[DFT (r2SCAN)] CaSnGeO5 (C2/c): magnetic moment = 0.00 μ_B/atom
[r2SCAN+rVV10] orthorhombic CsGaSnTe4 (I222): magnetic moment = 0.00 μ_B/atom
[DFT (r2SCAN)] orthorhombic uranium dioxide (UO2) (Cmce): magnetic moment = 0.67 μ_B/atom
[DFT (r2SCAN)] orthorhombic La2Sn5 (Cmmm): magnetic moment = 0.00 μ_B/atom